## laurionite-type BaHOCl (010) surface, film thickness 4.8 Å
GGA-PBEsol results
E_surf: 0.2 J/m2

## TaFeB (10-10) surface (P-62m, No. 189), film thickness 20.5 Å
vdW-DF2 results
remark: doubtful: it includes the strain energy of another functional's geometry
E_surf: 3.0 J/m2